C8H22I6N2 (P-1) was studied in DFT-HSE06, where its calculated minimum direct energy gap equals 2.29 eV, its calculated SOC-corrected band gap equals 1.98 eV and its calculated SOC-corrected minimum direct gap equals 2.03 eV.
CrSiTe3 (R-3) was studied in r2SCAN+rVV10, where its effective mass of electrons equals 0.46 m_0.
PdTeSe2 (P2/c) was studied in DFT-r2SCAN, where its density of states at the Fermi energy equals 0.51 per eV per atom.
Within DFT-HSE06, Li2MnS3 (C2/m) is found to have a calculated band-gap energy of 1.11 eV.
Within DFT-HSE06, CrSe6Tl2Zr2 (C2/m) is found to have a calculated minimum direct energy gap of 0.96 eV and a calculated SOC-corrected band gap of 0.75 eV.
PbAu2S4 (I41/a) was studied in DFT-r2SCAN, where its calculated minimum direct energy gap equals 0.49 eV and its calculated SOC-corrected band gap equals 0.27 eV.
Within r2SCAN+rVV10, Ho5Sb3 (P63/mcm) is found to have a density of states at the Fermi energy of 0.67 per eV per atom.
Within r2SCAN+rVV10, the 121Sb Mössbauer parameters of Cs2RbSb2Sn (Ibam) is found to have a Sb isomer shift relative to InSb of -0.01 mm/s, a Sb quadrupole coupling constant of 12.94 mm/s, an electric field gradient V_zz at Sb of -29.5 ×10²¹ V/m² and an EFG asymmetry (Sb) of 0.59.
BiInO6Te (P-31c) was studied in DFT-r2SCAN, where its n-type DOS effective mass equals 0.51 m_0, its effective density of states in the conduction band at 300 K equals 9.2e+18 cm⁻³, its energy separation between the two lowest conduction bands equals 0.98 eV, its valence-band hole effective mass equals 0.74 m_0, its density of states effective mass of holes equals 1.1 m_0 and its valence-band effective DOS at 300 K equals 3e+19 cm⁻³.
Br10C12O (P-1) was studied in r2SCAN+rVV10, where its effective hole mass along a direction 7° from the a axis equals 2.7 m_0, its m*_h (15° off [01−1]) equals 9.5 m_0 and its m*_h (18° off [1−1−1]) equals 16 m_0.
B2MnTa2 (Immm) was studied in DFT-r2SCAN, where its Im ε_inter at ħω = 3 eV equals 14 and its Im ε_inter at ħω = 5 eV equals 12.
Within DFT-r2SCAN, Eu2H6Ni (I4/mmm) is found to have a 5d-projected local density of states at the Fermi level per eV per europium atom of 0.14, a 4f-projected local density of states at the Fermi level per eV per europium atom of 2.13, a 3d-projected local density of states at the Fermi level per eV per nickel atom of 0.27 and a 1s-projected local density of states at the Fermi level per eV per hydrogen atom of 0.029.
K2AgYBr6 (P21/c) was studied in r2SCAN+rVV10 shifted to the HSE06 gap, where its n_∞ equals 1.83, its high-frequency dielectric constant equals 3.37, its index of refraction n for 589 nm light equals 1.88, its Δn(λ → ∞) equals 0.012, its 589 nm birefringence equals 0.014 and its ν_d equals 28.
Within DFT-r2SCAN, AgF8KPd2 (P2/m) is found to have a total magnetic moment per atom of 0.00 μB per atom.
Within DFT-r2SCAN, AgMnPd4 (Pmmm) is found to have a maximum ρλ over the transport axes of 19.6 ×10⁻¹⁶ Ω m².
Within r2SCAN+rVV10, Fr2LiTaTe4 (Fddd) is found to have a 5d orbital population per Ta atom (occupied states) of 3.8, an occupied Ta 5d band center relative to the valence band maximum of -2.03 eV, a 5s orbital population per Te atom (occupied states) of 1.8, an occupied Te 5s band center relative to the valence band maximum of -10.18 eV, a 5p orbital population per Te atom (occupied states) of 4.7 and an occupied Te 5p band center relative to the valence band maximum of -1.59 eV.